{"compound": "Zr₂Sn₃S₅Se₅", "space_group": "P1, no. 1", "system": "P on the S site (PS) (site 1 of 5), 1 in 10", "method": "r2SCAN+D3(BJ)", "lattice parameter along the a axis [Å]": 3.752, "lattice constant b [Å]": 5.938, "lattice parameter c [Å]": 16.54, "average bond length at the dopant site (3 nearest neighbors) [Å]": 2.595, "change in average atomic volume [%]": -1.511}
{"compound": "Hf2PtSe4Te2", "system": "neutral Pt-on-Se antisite (site 3 of 4) in a sheet, 27-atom cell", "method": "WC", "CBM depth below vacuum [eV]": 4.9}
{"compound": "RhGa4", "space_group": "P-421c", "system": "(001) surface, 9.7 Å film", "method": "optB88-vdW", "calculated energy band gap [eV]": 0.0}
{"compound": "WPd12", "space_group": "Im-3", "method": "r²SCAN", "volume per atom [Å³/atom]": 15}
{"compound": "Ni6GeTe2", "space_group": "I4mm", "system": "Se substituting for Te (8-fold site), 1 in 8", "method": "r²SCAN", "lattice parameter along the a axis [Å]": 3.684, "lattice parameter c [Å]": 18.86, "average bond length at the dopant site (8 nearest neighbors) [Å]": 2.502, "change in average atomic volume [%]": -1.065}
{"compound": "iron oxide (Fe₃O₄)", "space_group": "Amm2, no. 38", "experiment": "Fe3O4 (Fd-3m): ordered moment = 3.7 μB (powder, for Fe, 298 K, B (octahedral) site, room temperature uncertain)", "method": "vdW-DF2", "density of states N(E) averaged over approximately EF ± 0.4 eV [states/eV per atom]": 0.657, "largest local magnetic moment (spin contribution) [μ_B]": 3.518}
{"compound": "barium gold indium oxide (Ba₂AuInO₄)", "space_group": "P4/mmm, no. 123", "system": "Co on the Au site (CoAu), 1 in 4", "method": "PBEsol", "calculated maximum bandgap in the neighbourhood of the Fermi energy [eV]": 0.747, "calculated gap between the highest occupied and lowest unoccupied levels [eV]": 0.354}
{"compound": "niobium telluride (NbTe₄)", "space_group": "C2/c, no. 15", "system": "Fe on the Nb site (FeNb), 1 in 6", "method": "PBEsol", "lattice parameter along the a axis [Å]": 9.183, "lattice constant b [Å]": 9.185, "lattice parameter c [Å]": 6.807, "average bond length at the dopant site (8 nearest neighbors) [Å]": 2.793, "change in average atomic volume [%]": 0.216}
{"compound": "indium rhodium oxide (InRhO₃)", "space_group": "Pnma, no. 62", "system": "(001) slab, 10.5 Å film", "method": "PBEsol", "calculated energy band gap [eV]": 0.4}
{"compound": "tantalum aluminum oxide (Ta₂AlO₆)", "space_group": "P4₂/mnm, no. 136", "system": "(001) slab, 8.9 Å film", "method": "r2SCAN+SOC", "workfunction [eV]": 4.3}
{"compound": "MnNi2", "space_group": "I41/amd", "system": "(101) surface, 10.4 Å film", "method": "r²SCAN", "specific surface energy [J m-2]": 2.3}
{"compound": "VWRu", "system": "(100) film, about 8 Å thick, with Os for the outermost Ru", "method": "rev-vdW-DF2", "density of states N(E) averaged over approximately EF ± 0.2 eV [states/eV per atom]": 1.011}
{"compound": "Ag₂ZnSiO₄", "space_group": "Pc, no. 7", "system": "As on the O site (AsO) (site 1 of 4), 1 in 16", "method": "r²SCAN", "lattice parameter along the a axis [Å]": 5.761, "lattice constant b [Å]": 5.384, "lattice parameter c [Å]": 8.587, "⟨dNN⟩ at the dopant site [Å]": 2.354, "change in average atomic volume [%]": 3.200}
{"compound": "radium fluoride (RaF₂)", "space_group": "Fm3̄m, no. 225", "system": "(111) slab, 11.0 Å film", "method": "HISS", "remark": "doubtful: it includes the strain energy of another functional's geometry", "specific surface energy [J m-2]": 0.3}
{"compound": "NaBiHf2O6", "space_group": "R3", "system": "neutral Na-on-Hf antisite (site 2 of 2), 40-atom cell", "method": "r²SCAN", "calculated maximum bandgap in the neighbourhood of the Fermi energy [eV]": 2.597, "calculated gap between the highest occupied and lowest unoccupied levels [eV]": 0.492}
{"compound": "magnesium aluminum oxide (MgAl₂O₄)", "space_group": "Cmcm, no. 63", "system": "C on the O site (CO) (next to 3 Al), 2.5% C", "method": "r2SCAN+D3(BJ)", "total spin moment per cell [μ_B]": 2, "largest local magnetic moment (spin contribution) [μ_B]": 1.067}
{"compound": "Sc-Ru-Ga compound ScRuGa₃", "space_group": "Pm3̄m, no. 221", "system": "Zn on the Ga site (ZnGa) (14-fold site), 1 in 18", "method": "r²SCAN", "remark": "doubtful", "substitution energy E_sub [eV]": 0.2}
{"compound": "V-Ir-Co compound VIr₂Co", "space_group": "P4/mmm, no. 123", "system": "Ti on the vanadium site (Ti(V)), 1 in 8", "method": "PBEsol", "substitution energy E_sub [eV]": -0.9}
{"compound": "Y-Ni-Al compound YNiAl₅", "space_group": "P4/mmm, no. 123", "method": "PBEsol", "E_form [eV atom⁻¹]": -0.5}
{"compound": "Ba-Ir compound BaIr₂", "space_group": "P4₃32, no. 212", "system": "neutral Ir vacancy defect (VIr), 24-atom cell", "method": "PBEsol", "density of states N(E) averaged over approximately EF ± 0.4 eV [states/eV per atom]": 0.722}
{"compound": "strontium tungsten oxide (SrWO₄)", "space_group": "C2/c, no. 15", "system": "Co on the W site (CoW), 1 in 4", "method": "HSE06", "substitution energy E_sub [eV]": 9.7}
{"compound": "cobalt nickel palladium antimonide (CoNi₅PdSb)", "space_group": "I2₁2₁2₁, no. 24", "method": "r²SCAN", "magnetic moment per atom [μB/atom]": 0.6}
{"compound": "HgZn₃Se₃Te", "space_group": "Pm, no. 6", "method": "M06-2X", "remark": "doubtful: differences from other cells or methods may come from unequal k-meshes, smearings or other settings", "calculated maximum bandgap in the neighbourhood of the Fermi energy [eV]": 3.798, "calculated gap between the highest occupied and lowest unoccupied levels [eV]": 3.798}
{"compound": "hafnium tantalum niobium nitride (HfTa₂Nb₃N₆)", "space_group": "P6̄m2, no. 187", "system": "neutral N self-interstitial (Nᵢ), 48-atom cell", "method": "r²SCAN", "maximum host-atom displacement Δr_max [Å]": 0.656}